Compound; Case; Theory; Remark; Initial-state O 1s binding-energy shift (relative to its element's mean in the defect-free film) [eV]; Initial-state O 1s binding-energy shift (relative to the same atom without the defect) [eV]
amorphous InGaZnO4 of low density (5.53 g/cm³); "O atom (bonded to 2 In and 1 Zn; 2.99 Å from the defect) at an O vacancy holding two H (charge 0; as two H on metals; the missing O was bonded to 1 In and 2 Ga; nearest metals Ga at 1.6 Å, In at 2.2 Å, Ga at 2.5 Å, Zn at 2.9 Å and Ga at 3.6 Å)"; r2SCAN; "not checked against measurements; a learned potential made the glass; with the core hole its sign may differ"; -0.19; -0.04